Nitrogen substituting for oxygen in monoclinic Hf$_2$BaO$_5$ in C2/m, No. 12 (most favourable growth environment for this defect, position 4i, (x, y, z) = (0.24, 0, 0.9)) was studied in r2SCAN with HSE06 band edges (remark: further charges may be stable), where its ΔE$_f$(q = -1) with the Fermi energy at the VBM equals 2.87 eV.

Sulfur substituting for chlorine in monoclinic MoErO$_4$Cl in C2/m, No. 12 was studied in r2SCAN with HSE06 band edges (remark: 4f levels left out), where its ε(+3/+2) − E$_v$ equals 0.65 eV, its E$_c$ − ε(+3/+2) equals 3.11 eV, its ε(+2/+1) − E$_v$ equals 0.78 eV, its E$_c$ − ε(+2/+1) equals 2.98 eV, its ε(+1/0) − E$_v$ equals 2.09 eV and its E$_c$ − ε(+1/0) equals 1.67 eV.

The (10-10) surface of V2GaC in P63/mmc (ending in half a plane of C over V2Ga) was studied in r²SCAN, where its electron work function equals 4.75 eV.

Within r²SCAN, the (111) facet of orthorhombic HfCa$_2$O$_4$ in Pbam, No. 55 (2 O termination above CaO, from the bulk band edges) is found to have an ionization energy of 5.24 eV.

The (100) surface of LaMn7O12 in Im-3 (ending in 2 O over 2 O and 4 Mn and, on the other side, ending in LaMn3O4 over 2 O) was studied in r²SCAN, where its mean surface excess energy per unit area equals 1.48 J/m2 and its average isotropic surface stress (positive = tensile) equals 2.3 N/m.

Thulium substituting for strontium in monoclinic SrZn$_2$As$_2$O$_8$ in P2$_1$/c, No. 14 (in the growth regime where the defect forms most readily) was studied in r2SCAN with HSE06 band edges, where its ΔE$_f$(q = +1) with the Fermi energy at the VBM equals -1.37 eV and its ΔE$_f$(q = -1) with the Fermi energy at the VBM equals 6.57 eV.

Within HSE06, the complex formed by lithium substituting for magnesium and lithium substituting for magnesium in MgO is found to have an ε(0/-1) − E$_v$ of 0.60 eV, an E$_c$ − ε(0/-1) of 5.95 eV, an ε(-1/-2) − E$_v$ of 1.03 eV and an E$_c$ − ε(-1/-2) of 5.51 eV.

Within r²SCAN, the (100) facet of cubic Pt$_2$Eu in Fd$\bar{3}$m, No. 227 (Eu termination above 2 Pt) is found to have an electron work function of 2.57 eV.